Calculated properties

crystal  space group  case  functional  remark  work function [eV]
Rh5Ni4 (101) surface  I4/mmm  9.9 Å film  HSE  -  4.45
ZrNbSe4  P2/m  sheet, 2 layers  v2-sregTM  -  5.20
Fe4IrAl5  -  (110) film, about 8 Å thick, with In for the outermost Al  HSE  doubtful  4.13
Sr3Au2In7 (100) surface  C2/m  15.0 Å film  r²SCAN+rVV10  -  3.51
HfV2SnS8  Pm  sheet, 1 layer  r²SCAN+D3(BJ)  -  6.33
Pd6CuAl2 (001) surface  Fmmm  6.1 Å film  HSE  -  4.69
LiReO3  R3c  (11-20) surface, 10.1 Å film  GGA-PBEsol  -  4.68
CoPdSi (100) surface  P4/nmm  3.5 Å film  PBEsol+SOC  -  4.80